Calculated properties

DFT-LDA run on cubic Laves phase ZrFe2, biaxial ε_∥ = -1.5%, (001) plane finished: calculated E_g = 0.00 eV
HSE run on Ti4Pd3Au (#6) finished: calculated E_g = 0.00 eV
GGA-PBEsol run on Cs2HfClBr5 (I4mm) finished: calculated E_g = 3.15 eV
HSE run on PbMgSSe (R-3m) finished: calculated E_g = 0.98 eV
HISS+SOC run on BeHg3Te3S (R3m) finished: calculated E_g = 1.04 eV
vdW-DF3-opt2 run on FeAlSi2 (#63), uniaxial [001] strain of +3% finished: calculated E_g = 0.00 eV
HSE run on TaNb2MoCo8 (#156), external pressure of 5 GPa finished: calculated E_g = 0.00 eV
HSE03 run on Sr2InBi5 (I4/mmm), started as Fmmm finished: calculated E_g = 0.00 eV
HSE run on TaNb3Ru2Si4 (Cm) finished: calculated E_g = 0.00 eV
PBEsol+DMFT run on TiCo2NiAl2 (#38) finished: calculated E_g = 0.00 eV
SCAN run on MoWSb3 (#8), external pressure of 2 GPa finished: calculated E_g = 0.00 eV
HSEsol run on Na2ZnSnSe4 (#121), I-42m ordered phase, 100% dissimilar pairs finished: calculated E_g = 2.31 eV